Simulation summary

crystal  symmetry  method  shear elastic modulus [GPa]  tensile modulus [GPa]
BePt5Si2  P4/nmm  r2SCAN meta-GGA  78  209
Ni3GaGe2  P6/mmm  DFT (PBEsol)  71  185
Be2Pd  P63/mmc  r2SCAN meta-GGA  70  186
Ba2CuO3  Cmcm  r2SCAN+U  39  103
In5O2  P-3m1  r2SCAN meta-GGA  15  41
Au3GdO6  R-3  r2SCAN meta-GGA  31  80
KS2Sb  C2/c  r2SCAN+rVV10  15  36
Hg4MoO5  P2/c  r2SCAN+rVV10  21  55
BeNiO2  P42/mmc  r2SCAN meta-GGA  102  264
Ba9Cd4Sb8Te  Imm2  r2SCAN+rVV10  16  41
BaCrO6Te  C2  r2SCAN meta-GGA  38  101
O4ThTi  I41/a  r2SCAN meta-GGA  45  124
TaOBr3  P42/mnm  r2SCAN meta-GGA  12  30
Sc4SiSe3  I4/mmm  DFT (PBEsol)  55  136
La3Cu3BiSb3  C2  r2SCAN meta-GGA  48  117
CaAl4Ti5N10  P3m1  r2SCAN meta-GGA  147  365
C16H20B2N2  P-1  r2SCAN+D4  4  10
B6Ir2W  Cmcm  r2SCAN meta-GGA  195  487
GaNNb2  P63/mmc  r2SCAN meta-GGA  110  282
HHf2N  P3m1  r2SCAN meta-GGA  119  299
B5CTm2  Pmc21  DFT (PBEsol)  133  320
As16HgMg3  C2  r2SCAN meta-GGA  17  46
Sc4HO3  Pm-3m  r2SCAN meta-GGA  80  206
La2O4TeTh  P4/mmm  r2SCAN+rVV10  53  136